First-principles data

Task: estimate the PBE result for niobium monophosphide(110) surface (No. 109) (5.9 Å film).
Answer: work function 3.79 eV

Q: What does HSE06@PBE give for H8AsPF2 (No. 8)?
A: The calculated band gap is 6.06 eV.